Calculated properties

As2Ge3Te6 (R-3m); HSE06; calculated electronic band gap: 0.46 eV
Ca4O20Si4Ti3Zr (P-1); HSE06; calculated electronic band gap: 4.85 eV